Formula & Theory & Remark & Result \\
\hline
single bismuth adatom at the B-type step edge, with its triangular microfacet, on hafnium (0001) & transition-state theory on RPBE with PBEsol's prefactor & the same calculation in r2SCAN+rVV10 missed its lab check on barriers; the program warned about an electronic state & jump rate per path parallel to the step at its foot, 25 °C 7.6e+07 s⁻¹; jump rate per path parallel to the step at its foot, 100 °C 5.4e+08 s⁻¹; jump rate per path parallel to the step at its foot, 250 °C 5e+09 s⁻¹; jump rate per path parallel to the step at its foot, 400 °C 1.7e+10 s⁻¹ \\
single Pd adatom at an A step (with a square microfacet) of Cu(111) & transition-state theory on PBEsol with r2SCAN+rVV10's prefactor & the same calculation in r2SCAN+rVV10 missed its lab check on barriers & jump rate per path parallel to the step at its foot, 25 °C 560000 s⁻¹; jump rate per path parallel to the step at its foot, 100 °C 1.3e+07 s⁻¹; jump rate per path parallel to the step at its foot, 250 °C 4.5e+08 s⁻¹; jump rate per path parallel to the step at its foot, 400 °C 3.2e+09 s⁻¹ \\
single Au atom adsorbed at a close-packed step of Nb(110) & transition-state theory on RPBE with PBEsol's prefactor & the same calculation in r2SCAN+rVV10 missed its lab check on barriers; the slab's magnetism may be an artefact & jump rate per path parallel to the step at its foot, 25 °C 6.7e+06 s⁻¹; jump rate per path parallel to the step at its foot, 100 °C 8e+07 s⁻¹; jump rate per path parallel to the step at its foot, 250 °C 1.3e+09 s⁻¹; jump rate per path parallel to the step at its foot, 400 °C 6.3e+09 s⁻¹ \\
single tungsten adatom at the B-type step edge, with its triangular microfacet, on magnesium (0001) & transition-state theory on RPBE with r2SCAN+rVV10's prefactor & the same calculation in r2SCAN+rVV10 missed its lab check on barriers; the adatom is metastable, as it's lower once it enters or rearranges the surface; functionals disagree on its spin; the prefactor is assumed, and may be tenfold off; only a scale, as the barrier is under 3 kT & jump rate per path parallel to the step at its foot, 400 °C 8.4e+10 s⁻¹ \\